| Crystal | Symmetry | Theory | Valence-band separation E_v1 − E_v2 [eV] |
|---|---|---|---|
| Y2Si2O7 | P2_1/m, no. 11 | r2SCAN | 0.06 |
| LiSrScF6 | P-31c, no. 163 | r2SCAN | 0.00 |
| CH4NaO7P2Sm | P21/c | r²SCAN+rVV10 | 0.00 |
| TlBiW2O8 | C2/c, no. 15 | r2SCAN | 0.37 |
| K2RuO2F4 | C2/m, no. 12 | r2SCAN | 1.48 |
| CaSn3Cl8 | R-3m | r²SCAN+rVV10 | 0.11 |
| K2InSi4O10(OH) | P2_1/m, no. 11 | r2SCAN | 0.00 |
| La2MgN2I2 | I4/mmm | r²SCAN+rVV10 | 0.92 |
| NaAc4AuO8 | Cmmm | r2SCAN | 0.04 |
| LaPO4 | Cmcm | r2SCAN | 0.00 |
| C13H10BrNO2 | P-1, no. 2 | r²SCAN+rVV10 | 0.22 |
| Au3ScO6 | P-1, no. 2 | r2SCAN | 0.40 |